Simulation summary

Crystal, Method, Remark, Result
double-layer PbAs2Se4, r2SCAN+rVV10, -, out-of-plane interlayer stiffness 36.9 GPa/nm; shear stiffness 11.9 GPa/nm; interlayer gap measured between outermost atom centers 2.88 angstrom
bilayer MoMnTeO6, r2SCAN+rVV10, this method failed a lab check: normal stiffness, out-of-plane interlayer stiffness 115 GPa/nm